Cd2Zn3SSe4 in C2, (100) surface, 18.2 Å film
functional: DFT (PBEsol)
valence band maximum below the vacuum level: 5.5 eV

La2NiRuO6 in P21/c, (010) surface, 5.6 Å film
functional: DFT (PBEsol)
remark: doubtful
valence band maximum below the vacuum level: 4.0 eV

Mg2C in Fm-3m, (111) surface, 15.7 Å film
functional: BEEF-vdW
valence band maximum below the vacuum level: 3.2 eV

tetragonal Na₂TlPO₄ in I-42m, (100) facet, 11.2 Å film
functional: HSE06 hybrid DFT
valence band maximum below the vacuum level: 6.4 eV